{"formula": "ordered AlP0.875As0.125", "sg": "Pmm2", "case": "+2% uniaxial strain along [010]", "xc": "r²SCAN", "electron effective mass [m_e]": 0.34}
{"formula": "Cs3NbO8", "sg": "I-42m", "xc": "GGA-PBE", "electron effective mass [m_e]": 1.93}
{"formula": "YScAlN3", "sg": "C2/m", "case": "at 3 GPa", "xc": "GGA-PBE", "electron effective mass [m_e]": 0.29}
{"formula": "ordered In0.5Al0.5N", "sg": "P-4m2", "xc": "LDA", "electron effective mass [m_e]": 0.16}